DFT results

Crystal	System	Theory	Remark	Result
Zn vacancy with added 2 H near the interface of amorphous Al2O3 on ZnO(11-20)	2.3 Å from interface 1 on the ZnO side	HSE06	one site in one model; this method missed its lab check	isotropic O-17 hyperfine coupling constant of the atom with the largest spin density, charge state +1 -63.8 MHz
Ga_Hf near the a-HfO2/a-InGa3Zn2O8 interface	at a depth of 1.7 Å in amorphous HfO2 from interface 1, 5-fold coordinated by O	HSE06	one site in one model; this method missed its lab check	isotropic O-17 hyperfine coupling constant of the atom with the largest spin density, charge state 0 -47.1 MHz
an O vacancy with added F near the interface of amorphous ZrO2 on amorphous Al2O3	0.1 Å into the amorphous Al2O3 from interface 1	HSE06	one site in one model; this method missed its lab check	isotropic O-17 hyperfine coupling constant of the atom with the largest spin density, charge state +2 -71.9 MHz
interstitial oxygen near the interface between amorphous Al2O3 and bixbyite In2O3(001)	inside the amorphous Al2O3 film, 0.4 Å off interface 2, +2 state bonded to 2 aluminum and 1 indium, -2 state bonded to 4 aluminum	HSE06	one site in one model; the defect moves or rebonds away from this site; its depth differs with its charge; this method missed its lab check	isotropic O-17 hyperfine coupling constant of the atom with the largest spin density, charge state +1 -46.9 MHz
Ga on Hf's site near the interface of amorphous HfO2 on amorphous In3GaZn2O8	5.8 Å into the amorphous HfO2 from interface 2, at a site bonded to 6 O	HSE06	one site in one model; this method missed its lab check	isotropic O-17 hyperfine coupling constant of the atom with the largest spin density, charge state 0 -50.0 MHz
O interstitial near the amorphous HfO2/amorphous InGaZn4O7 interface	0.5 Å into the amorphous InGaZn4O7 from interface 1, bonded to 1 Ga + 1 In + 2 Zn at charge 0, bonded to 1 Ga + 1 In + 2 Zn at charge -2	HSE06	one site in one model; the defect moves or rebonds away from this site; this method missed its lab check	isotropic O-17 hyperfine coupling constant of the atom with the largest spin density, charge state -1 -65.7 MHz
interstitial O near the interface of amorphous SiO2 on amorphous InGaZnO4	4.7 Å into the amorphous InGaZnO4 from interface 1, bonded to 1 Ga + 1 In + 1 O at charge +2, bonded to 2 Ga + 2 In at charge -2	HSE06	one site in one model; its depth differs with its charge; this method missed its lab check	isotropic O-17 hyperfine coupling constant of the atom with the largest spin density, charge state +1 -50.1 MHz
defect complex of Al_In and F near the interface of amorphous HfO2 on amorphous In2O3	at a depth of 6.7 Å in amorphous In2O3 from interface 1	HSE06	one site in one model; this method missed its lab check	isotropic O-17 hyperfine coupling constant of the atom with the largest spin density, charge state +2 -50.1 MHz
Zn_Al near the a-Al2O3/a-InGa3Zn2O8 interface	at a depth of 1.3 Å in amorphous Al2O3 from interface 2, 4-fold coordinated by O	HSE06	one site in one model; a charge may be bound only by the small cell; this method missed its lab check	isotropic O-17 hyperfine coupling constant of the atom with the largest spin density, charge state 0 -50.0 MHz
near-interface O interstitial in HfO2/Ge(001)	5.9 Å into the amorphous HfO2 from interface 1, the upper (001) face of Ge against HfO2, bonded to 3 Hf + 1 O at charge 0, bonded to 3 Hf at charge -2	HSE06	one site in one model; this method missed its lab check	isotropic O-17 hyperfine coupling constant of the atom with the largest spin density, charge state -1 -44.5 MHz